Computed values

TiSi (Pnma, No. 62), Si_Ti-V_Ti pair; r2SCAN + transition-state theory with r2SCAN vibrations (remark: this method missed its lab check on diffusion in compounds; its lowest form is 2 × Ti vacancy plus Si interstitial; a lower path may exist; uses lower magnetic states in which it wasn't relaxed); log₁₀ of the defect's own diffusivity parallel to c (cm²/s, not multiplied by defect concentration) at 300 °C -25.9
Al8Mo3 (C2/m), Mo on Al's site paired with one Al vacancy, cell with β = 101°; PBEsol + transition-state theory with r2SCAN vibrations (remark: the same calculation in r2SCAN missed its lab check on diffusion in compounds; a lower path may exist; the path runs obliquely to this direction); log₁₀ of the defect's own diffusivity parallel to c (cm²/s, not multiplied by defect concentration) at 300 °C -21.4
Al2Ti (Cmmm, No. 65), Al_Ti-V_Ti pair, with the a axis shorter than b; RPBE + transition-state theory with r2SCAN vibrations (remark: the same calculation in r2SCAN missed its lab check on diffusion in compounds; may not be converged with the cell's size; uses lower magnetic states in which it wasn't relaxed); base-10 logarithm of the b-axis defect diffusivity in cm²/s at 300 °C -21.8
Ru (P63/mmc), Ru vacancy; r2SCAN + transition-state theory with r2SCAN vibrations (remark: this method missed its lab check on diffusion in compounds, but not in pure metals); log₁₀ of the defect's own diffusivity parallel to c (cm²/s, not multiplied by defect concentration) at 300 °C -21.8
PtAl (P213), Pt vacancy; RPBE + transition-state theory with r2SCAN vibrations (remark: the same calculation in r2SCAN missed its lab check on diffusion in compounds); base-10 logarithm of the defect diffusivity in cm²/s at 300 °C -19.2
CaSi (Cmcm), Si vacancy; PBEsol + transition-state theory with r2SCAN vibrations (remark: the same calculation in r2SCAN missed its lab check on diffusion in compounds; a lower path may exist); base-10 logarithm of the a-axis defect diffusivity in cm²/s at 300 °C -30.2
Pt2Si (I4/mmm, No. 139), native Pt interstitial (Pt_i); PBEsol + transition-state theory with r2SCAN vibrations (remark: the same calculation in r2SCAN missed its lab check on diffusion in compounds); log₁₀ of the defect's own diffusivity parallel to c (cm²/s, not multiplied by defect concentration) at 300 °C -9.7
TaSi2 (P6222), Si vacancy; PBEsol + transition-state theory with r2SCAN vibrations (remark: the same calculation in r2SCAN missed its lab check on diffusion in compounds); lg D of the defect itself, ⊥ c, 300 °C, D in cm² s⁻¹ -7.2
Ni adatom on Ni-terminated δ-Ni2Si(100), ideal cut, lowest-energy termination; r2SCAN + transition-state theory with r2SCAN vibrations (remark: this method missed its lab check on pure metals' adatoms); log10 of the defect diffusion coefficient along [010] in cm²/s at 300 °C -11.5; lg(δD) for surface mass transport parallel to [010], δD in cm³/s, T = 100 °C, stoichiometric crystal -29.8; lg(δD) for surface mass transport parallel to [010], δD in cm³/s, T = 300 °C, stoichiometric crystal -22.8; lg(δD) for surface mass transport parallel to [010], δD in cm³/s, T = 400 °C, stoichiometric crystal -20.9
Pt vacancy on Al/Pt-terminated fluorite PtAl2(110), ideal cut; RPBE + transition-state theory with r2SCAN vibrations (remark: the same calculation in r2SCAN missed its lab check on pure metals' adatoms; a lower path may exist; may not be converged with the cell's size; this ideal face wouldn't be stable in equilibrium); log10 of the defect diffusion coefficient along [-110] in cm²/s at 300 °C -14.6; lg(δD) for surface mass transport parallel to [-110], δD in cm³/s, T = 100 °C, stoichiometric crystal -40.3; lg(δD) for surface mass transport parallel to [-110], δD in cm³/s, T = 300 °C, stoichiometric crystal -29.3; lg(δD) for surface mass transport parallel to [-110], δD in cm³/s, T = 400 °C, stoichiometric crystal -26.3
the Al adatom on Al-terminated L12 Al3Sc(210), ideal cut, lowest-energy termination; r2SCAN + transition-state theory with r2SCAN vibrations (remark: this method missed its lab check on pure metals' adatoms; the barrier is too low for transition-state theory; this ideal face wouldn't be stable in equilibrium); log10 of the defect diffusion coefficient along [001] in cm²/s at 300 °C -3.7
Cu vacancy in the (110) surface of fcc Cu, ideal cut; RPBE + transition-state theory with r2SCAN vibrations (remark: the same calculation in r2SCAN missed its lab check on pure metals' adatoms); lg D_defect (D in cm²/s, 300 °C, ⊥ [-110]) -7.9; log10 δD_s (cm³/s) at 100 °C, ⊥ [-110] -22.9; log10 δD_s (cm³/s) at 300 °C, ⊥ [-110] -18.0; log10 δD_s (cm³/s) at 400 °C, ⊥ [-110] -16.6